low quartz (SiO2) by r²SCAN -> highest phonon wavenumber in a supercell of 144 sites, excluding LO-TO splitting 1226 1/cm
zinc-blende ZnSe by r²SCAN -> highest phonon wavenumber in a supercell of 216 sites, excluding LO-TO splitting 248 1/cm